First-principles data

a-TiO₂ (4.1 OH/nm²), reaction O-H* + Hf(NMe2)4 → O-Hf(NMe2)3* + HNMe2 (Hf(NMe2)4 = tetrakis(dimethylamido)hafnium) at a full inhibitor layer of bis(dimethylamino)dimethylsilane (bound by SiMe2(NMe2)2 + H* → SiC4H12N* + C2H7N; 2.0 per nm²), 1.46 nm² supercell / HSE06-D3(BJ)//r2SCAN+rVV10 (remark: not checked against measurements; from a constrained structure, not a true saddle; one patch of a glass that a learned potential made; the true top may be higher) / apparent activation energy relative to the separated reactants: -0.27 eV / energy barrier with respect to the adsorbed state: 0.74 eV / E_TS(inhibited) − E_TS(uninhibited), each at its best site: 2.06 eV
intermediate in the aqueous cleavage of the Si-F bond of Si(SiH3)3-F (a cluster model of silicon after a halogen's etch) by water, 3 further explicit waters, in pure water, associative path; at this point: adduct / B3LYP-D4/C-PCM / length of the Si–F bond to the leaving group: 1.812 Å / new-bond length d(Si–O): 1.914 Å / angle between the newly formed bond and the leaving-group bond: 177 degrees
interfacial nitrogen interstitial in coincidence-matched Al₃Sc(111)/Ti(0001), 0.87 nm² of interface per solute atom, supercell with 1:4 surface cells, rotation angle 0°, in-plane strains in Ti of -1.6% and -1.6% / r2SCAN meta-GGA (remark: not checked against measurements; an idealized interface, with no sites tried inside the Ti) / segregation energy for the energetically preferred site, interstitial solute in bulk Al₃Sc as reference (negative = stable segregation): -1.70 eV
W(110) surface alloy with 25 at.% Ga in the outermost layer / r2SCAN+rVV10 (remark: the added element's arrangement is assumed) / electron work function: 4.78 eV
Y,Ge-codoped polar orthorhombic (Pca2_1) ZrO₂ with Y on 12.5% and Ge on 6.25% of the cation sites and compensating vacancies on 3.12% of the O sites, cell and ions relaxed to zero stress, single Zr₂₆Y₄Ge₂O₆₂ SQS cell, single-domain state, 1 along the long axis, 3 along P measured from the fluorite phase / DFT-LDA (remark: not checked against measurements; the polar phase is strongly distorted; functionals disagree widely) / piezoelectric strain constant d33: -5.4 pm/V / effective d33,f of a film clamped by its substrate, along c: -3.84 pm/V
bare Si(001)-(2×1) surface, biaxial strain +1.5%, reaction Si2H6(g) → Si2H5* + H* (dissociative adsorption) at the two atoms of one dimer (bare Si and bare Si), 2.44 nm² surface cell / r2SCAN+rVV10 (remark: this method missed its lab check on barriers) / activation energy with respect to the adsorbed reactant: 0.17 eV / TS energy vs. separated reactants: -0.46 eV / ΔE‡_rev: 2.11 eV / overall activation energy, largest rise from any state to a later one: 0.17 eV
fluorinated monoclinic HfO2(001), with 7.6 bridging F per nm², recoil ejection of O from the surface, individual trajectory of oxygen recoiling perpendicularly outward from 0.21 Å below the slab's highest atom, initial kinetic energy 10.74 eV, 2 O–Hf bonds to the surface, 0 K, 1.06 nm² cell / r2SCAN molecular dynamics / attractive force drawing O back to the surface after 4.87 fs: 5.96 eV/Å / attractive force drawing O back to the surface after 10.62 fs: 6.27 eV/Å / attractive force drawing O back to the surface after 16.82 fs: 3.26 eV/Å / attractive force drawing O back to the surface after 26.09 fs: 1.67 eV/Å / attractive force drawing O back to the surface after 37.24 fs: 1.08 eV/Å / attractive force drawing O back to the surface after 50.46 fs: 0.58 eV/Å
clean molybdenum (110) surface, reaction MoCl5 → MoCl4* + Cl* at a full inhibitor layer of C6H6 (bound by C6H6 → C6H5* + ½ H2; 2.6 per nm²), 1.54 nm² supercell, gas pressure 10 Pa / transition-state theory on r2SCAN+rVV10 (remark: not checked against measurements; an upper limit; other bonds change too; the adsorbed precursor is ionized, so this holds only at about one per cell; the inhibitors move aside, over an unknown barrier; with estimated vibrations) / log10 of the site-normalized net reaction rate in s⁻¹ at 250 °C, with competing channels neglected: 4.1 / log10 of the site-normalized net reaction rate in s⁻¹ at 400 °C, with competing channels neglected: 4.1 / log10 of the site-normalized net reaction rate in s⁻¹ at 550 °C, with competing channels neglected: 4.0
niobium disilicide (NbSi₂) in P6₂22, N substituting for Nb in an off-center position / DFT (PBEsol) (remark: not checked against measurements) / formation energy above that of the most favorable N site, at the Nb-rich extreme where the formation energy of a native defect falls to zero: 3.80 eV / formation energy above that of the most favorable N site, at the Si-rich extreme where the formation energy of a native defect falls to zero: 0.00 eV / formation energy relative to the most stable N site, at the midpoint of the chemical potential range: 1.62 eV
H interstitial at SiO₂/polar GaN interfaces, N-face (0001̄) GaN/amorphous SiO₂ interface 2, 3.6 Å on the a-SiO₂ side, bonded to 1 O in charge state +1, to 1 Ga in charge state -1 / HSE06 hybrid DFT (remark: one site in one model; shallow levels aren't counted; includes a wider rearrangement of the stack) / equilibrium charge state with E_F = E_VBM of GaN: 1 e / thermodynamically stable charge state at E_F = E_CBM in GaN: -1 e
a-In–Ga–Zn–O with cation ratio In:Ga:Zn = 2:1:3, O atom (neighbours Ga at 1.93 Å (which has 4 O), Zn at 2.02 Å (3 O), Zn at 2.13 Å (4 O), In at 2.14 Å (5 O); 2.79 Å from the defect) at an O vacancy holding one H (charge +1; as H on metal; the missing O was bonded to 1 In, 1 Ga and 2 Zn; nearest metals Ga at 1.8 Å, Zn at 2.0 Å, Zn at 2.4 Å, In at 2.6 Å and Zn at 3.5 Å) / HSE06 on r2SCAN geometries (remark: such values missed their lab check; a learned potential made the glass) / ¹⁷O quadrupolar coupling constant C_Q: 4.57 MHz / EFG tensor asymmetry: 0.89
OH-terminated α-cristobalite SiO₂(101), 4.9 single SiOH/nm², reaction O-H* + SiMe3Cl → O-SiMe2Cl* + CH4 (first ligand exchange), 1.63 nm² surface cell / transition-state theory on rev-vdW-DF2//r2SCAN+rVV10 (remark: r2SCAN+rVV10 missed its lab check on barriers; a lower path may exist; other bonds change too) / common logarithm of the rate constant in s⁻¹ for the adsorbed reactant to cross the barrier at 300 °C: -3.9 / common logarithm of the rate constant in s⁻¹ for the adsorbed reactant to cross the barrier at 400 °C: -1.6
pristine TiN(100), reaction Ru(PhEt)(Et-chd) → Ru(PhEt)* + Et-chd* (Ru(PhEt)(Et-chd) = (1-ethyl-1,4-cyclohexadiene)(ethylbenzene)ruthenium), 1.16 nm² supercell / RPBE//r2SCAN+rVV10 (remark: r2SCAN+rVV10 missed its lab check on barriers; a lower path may exist; a lower, reacted state exists; crowded by its periodic images; other bonds change too; the saddle may be that of another motion) / energy barrier with respect to the adsorbed state: 1.90 eV
amorphous Ga-Zn oxide (Ga:Zn = 5:1), Ga atom (neighbours O at 1.81, 1.82, 1.82 and 1.93 Å; nearest metal Ga at 2.87 Å; 3.09 Å from the defect) at an O vacancy holding one H (charge 0; as H on metal; the missing O was bonded to 2 Ga and 1 Zn; nearest metals Ga at 1.8 Å, Ga at 2.0 Å, Zn at 2.4 Å, Ga at 3.1 Å and Ga at 3.1 Å) / LAK on r2SCAN geometries (remark: not checked against measurements; a learned potential made the glass; the isotropic part lacks core polarization; this form is never the stable one in HSE06) / ⁶⁹Ga isotropic hyperfine coupling constant: -35.8 MHz / gallium-69 principal hyperfine value of least magnitude: -34.7 MHz / intermediate-magnitude principal value of the ⁶⁹Ga hyperfine tensor: -35.6 MHz / ⁶⁹Ga HFC tensor principal value of greatest magnitude: -37.1 MHz
the reaction 4 [Al(N(CH3)2)3]2(g) + TaI5(g) → Al3Ta(s) + 5 Al(N(CH3)2)2I(g) + 7 HN(CH3)2(g) + 7 CH3NCH2(g) / ωB97M-V with measured sublimation enthalpies and rev-vdW-DF2's formation energy of the solid (remark: this method missed its lab check) / enthalpy of reaction at 298 K: 16.56 eV
third transition state in the aqueous cleavage of the Si-F bond of Si(OH)3-F by water (helped by H3PO4), 3 further explicit waters, etchant at 1 mol/L, associative path; at this point: Si-F breaks and H transfer / ωB97M-V/SMD//B3LYP-D4 / Wiberg bond index (WBI) for the Si-F bond to the departing group: 0.22 / intrinsic atomic orbital partial charge on the central silicon atom: 1.92 e / q_IAO(leaving F): -0.65 e